Computed values

Task: estimate the PBE result for rhombohedral TiSiC2 (R3m).
Answer: unit-cell edge length a 3.191 angstrom and c 16.10 angstrom

Q: What does PBE+D3(BJ) give for trigonal MoTiS2Se2 (P3m1)?
A: The unit-cell edge length a is 3.286 angstrom and the c is 12.18 angstrom.

Task: estimate the PBE result for an In dopant on a Sn site (InSn) in rhombohedral SnCdO3 (R32) (1 out of 6).
Answer: unit-cell edge length a 5.627 angstrom, c 14.65 angstrom, average distance from the dopant site to its 6 nearest neighbors 2.216 angstrom and relative change in volume per atom 0.427 %

Task: estimate the r2SCAN result for rhombohedral NbHfCN (R3m).
Answer: unit-cell edge length a 3.185 angstrom and c 15.73 angstrom

Q: What does PBE give for cubic NiO (Fm-3m) (remark: not the ground state)?
A: The unit-cell edge length a is 4.213 angstrom, the density ρ is 6.634 g/cm3, the nearest-neighbor distance averaged over all atoms is 2.107 angstrom and the minimum interatomic distance is 2.107 angstrom.
When NiO (Fm-3m) is measured, a = 4.18 Å (NaCl type, phase in directionally solidified NiO-Gd2O3 eutectic, X-ray diffraction) and the density is 6.8 g/cm³ (NaCl type, pycnometry).

Task: estimate the rev-vdW-DF2 result for orthorhombic ordered Sn0.5Ge0.5S0.5Se0.5 (Pmc21).
Answer: unit-cell edge length a 3.914 angstrom, b lattice parameter 4.494 angstrom, c 10.99 angstrom, density ρ 5.195 g/cm3, nearest-neighbor distance averaged over all atoms 2.574 angstrom and average layer spacing d_avg 5.494 angstrom

Q: What does PBEsol give for an As dopant on a Se site (AsSe) in rhombohedral ordered CdS0.5Se0.5 (R3m) (+0.5% biaxial strain in the (0001) plane (cubic {111}), 14.3% As substitution)?
A: The unit-cell edge length a is 4.233 angstrom, the c is 20.65 angstrom, the average distance from the dopant site to its 4 nearest neighbors is 2.576 angstrom and the relative change in volume per atom is 0.343 %.

Task: estimate the PBEsol result for Ti2GeNiSi2 (C2).
Answer: unit-cell edge length a 4.793 angstrom, b lattice parameter 8.039 angstrom, c 5.049 angstrom, density ρ 5.628 g/cm3, nearest-neighbor distance averaged over all atoms 2.554 angstrom and mean separation ⟨d⟩ between silicon and its 10 closest neighbors 2.663 angstrom

Q: What does PBE+D3(BJ) give for trigonal TiHf2S3Se3 (P3m1)?
A: The unit-cell edge length a is 3.593 angstrom and the c is 17.54 angstrom.

Q: What does r2SCAN give for trigonal ordered Ge0.875Si0.125 (P3m1)?
A: The unit-cell edge length a is 3.980 angstrom and the c is 13.07 angstrom.

Task: estimate the PBEsol result for a N dopant on a C site (NC) (next to 2 Si and 2 Sn) in orthorhombic ordered Sn0.25Si0.75C (Amm2) (1 out of 16).
Answer: unit-cell edge length a 3.184 angstrom, b lattice parameter 6.405 angstrom, c 9.069 angstrom, average distance from the dopant site to its 4 nearest neighbors 1.980 angstrom and relative change in volume per atom -0.736 %

Q: What does PBEsol give for an In dopant on a Si site (InSi) (3-fold site) in orthorhombic Si2CGe (Pmn21) (12.5% In doping)?
A: The unit-cell edge length a is 3.404 angstrom, the b lattice parameter is 7.221 angstrom, the c is 5.070 angstrom, the average distance from the dopant site to its 3 nearest neighbors is 2.218 angstrom and the relative change in volume per atom is 5.307 %.

Task: estimate the rev-vdW-DF2 result for rhombohedral GeSb2SeTe3 (R3m).
Answer: unit-cell edge length a 4.222 angstrom, c 40.68 angstrom, density ρ 6.170 g/cm3, nearest-neighbor distance averaged over all atoms 2.956 angstrom and average layer spacing d_avg 13.56 angstrom

Q: What does PBEsol give for a Ga dopant on a Ge site (GaGe) (next to 4 Ge) in hexagonal ordered Ge0.75Si0.25 (P63mc) (1 out of 24)?
A: The unit-cell edge length a is 3.947 angstrom, the c is 13.01 angstrom, the average distance from the dopant site to its 4 nearest neighbors is 2.416 angstrom and the relative change in volume per atom is -0.101 %.

Q: What does r2SCAN give for an As dopant on a N site (AsN) in tetragonal Ti2CN (I41/amd) (1 out of 8)?
A: The unit-cell edge length a is 4.343 angstrom, the c is 8.742 angstrom, the average distance from the dopant site to its 6 nearest neighbors is 2.344 angstrom and the relative change in volume per atom is 4.844 %.

Q: What does PBE give for a 2D sheet of Sb2Te3?
A: The unit-cell edge length a is 8.623 angstrom and the separation of the outermost nuclei along the surface normal is 7.407 angstrom.